Simulation summary

Q: What does r2SCAN give for ordered BaMo₀.₅W₀.₅O₄ (I4̄, tetragonal) (1 + 1 superlattice)?
A: The energy of formation is -2.8 eV per atom.

Q: What does PBEsol give for the Ti-Ir compound TiIr (P4/mmm, tetragonal)?
A: The energy of formation is -0.9 eV per atom.